Computed values

Within RPBE//r²SCAN+rVV10, the reaction Co(CO)* + 2 Cl* → Co vacancy + CoCl2(CO)(g) at a top Co atom (originally bonded to 5 Cl) on CoCl2(10-14) (1.49 nm² cell) (remark: not checked against measurements; another spin state is close in energy) is found to have a ΔE_des of the etch product of 0.35 eV.
(O2)_i in amorphous In–Ga–Zn–O (In:Ga:Zn = 3:2:1) (site: beside a void, form at q = 0: triplet O2, metal bonds: none on either O, E_C − E_F = 0 eV, reference: O2(g)) was studied in r2SCAN (remark: a learned potential made the glass; not checked against measurements, and a related check on crystals missed; without dispersion; one site in one model), where its formation energy in charge state 0 equals 0.12 eV and its formation energy in charge state -1 equals 0.42 eV.
Within RPBE ΔSCF on r²SCAN+rVV10 geometries, a surface Al atom (bonded to 6 Ni and 3 Al, and to N of the adsorbate; 0.1 Å above the adsorbate-free surface's top heavy atom) beside intact adsorbed benzotriazole on bare NiAl (110) substrate (adsorbed at a surface density of 1.08 × 10¹⁴ per cm²) (remark: its lab check passed, but had no case like this) is found to have an aluminum 2p3/2 core-electron binding energy shift (ΔCEBE) from the same level in the substrate of 0.38 eV.
Within r²SCAN + Landauer transport, O at the asymmetric 52.2° grain boundary (3 -4 0)/(2 -11 10) (Σ75) in CsCl-type RuAl (lowest arrangement found, 4.5 solute atoms per nm²) (remark: this method missed its lab check on pure metals' clean boundaries; the solute changed the boundary's structure; a lower structure may exist; without spin, though a magnetic state lies lower) is found to have a change in specific resistance relative to the clean grain boundary of 0.77 fΩ m², a resistance–area product (RA) of 2.11 fΩ m², a mean electron reflection probability for incidence from the (3 -4 0) grain of 74.1 %, a mean electron reflection probability for incidence from the (2 -11 10) grain of 74.2 % and a G/A (Landauer) of 0.3520 ×10¹⁵ S/m².
Within r²SCAN + dilute-defect thermodynamics, interstitial Si in LaSi2 [I41/amd] (in an open site, not as a dumbbell, lowest such form found) (remark: not checked against measurements) is found to have an effective defect formation energy E_f,eff from the local Arrhenius slope of concentration at 300 °C, stoichiometric compound of 2.57 eV, an E_f^eff (300 °C, 0.2 at.% excess La) of 3.32 eV and an E_f^eff (300 °C, 0.2 at.% excess Si) of 2.19 eV.
the oxidation of the Si–Ge bond in the SiGe cluster model SiH2(OH)-GeH3 by H2O2 in aqueous solution (stepwise oxidative pathway, 1 M etchant, 3 added explicit waters) was studied in ωB97M-V/SMD//B3LYP-D4 (remark: this method missed its lab check), where its electronic energy of the pre-reaction complex with respect to the separated reactants equals -34.2 kJ/mol, its electronic energy of the first transition structure (Si–O formation accompanied by 2 H transfers) measured from the reactants at infinite separation equals 23.6 kJ/mol, its electronic energy of the first intermediate (adduct) relative to the separated reactants equals 22.3 kJ/mol, its electronic energy of the transition state involving 2 hydrogen transfers (TS2) referenced to the infinitely separated reactants equals 22.4 kJ/mol, its electronic energy of the second intermediate (adduct) relative to the isolated reactants equals -15.4 kJ/mol and its electronic energy of the third transition state relative to the separated reactants (Ge-O forms, Si-Ge breaks, O-O breaks and H transfer) equals 38.0 kJ/mol.
the reaction Ni(cyclo[CCHCHCHCH])* → Ni* + cyclo[CCHCHCHCH]* on Si-terminated NiSi2(111) was studied in harmonic transition-state theory on RPBE//rev-vdW-DF2 (remark: no saddle was found on the path), where its log10 of the rate constant of the forward reaction in s⁻¹ at 200 °C equals 5.6, its log10 of the rate constant of the forward reaction in s⁻¹ at 300 °C equals 7.0, its log10 of the rate constant of the forward reaction in s⁻¹ at 400 °C equals 8.0 and its log10 of the reverse reaction rate per site in s⁻¹ at unit coverages and 300 °C equals 9.9.
Within B2GP-PLYP-D3(BJ)//ωB97X-D3(BJ), the reaction SeOF(g) + e⁻ → SeO(g) + F⁻(g) (remark: not checked against measurements) is found to have a reaction threshold energy from thermochemistry at 0 K of -0.06 eV.
Within G₀W₀@r²SCAN + r²SCAN relaxation energies, C on the B site in Al7BN8 [No. 8] (atomically ordered alloy) (remark: the host's gap may be too narrow; not converged with the cell's size; not checked against measurements) is found to have an ε(0/1+) − E_v of 3.48 eV and an ε(1-/0) − E_v of 4.24 eV.
Pt(MeCp)Me3 adsorbed on bare amorphous InGaZnO4 (coverage 0.86 per nm², intact) was studied in rev-vdW-DF2//r²SCAN+rVV10 (remark: not checked against measurements; one small patch, and a learned potential made the glass), where its adsorption energy (negative if bound) equals -1.21 eV.
Within HSE06, V_O near the a-HfO2/a-Al2O3 interface (5.0 Å into the amorphous Al2O3 from interface 1, total charge +1, reaction: H in the O vacancy → the vacancy + H on a nearby anion) (remark: one path at one site in one model; not checked against measurements) is found to have a barrier for the forward reaction of 2.83 eV.
Mn at an interstitial site in 2H-MoS2 [No. 194] was studied in r²SCAN+rVV10 with HSE06 band edges (remark: not converged with the cell's size; a lower state may be missing; less sure for a partly filled d or f shell; a charge may not be stable), where its ε(2-/0) − E_v equals 1.42 eV and its E_c − ε(2-/0) equals 0.05 eV.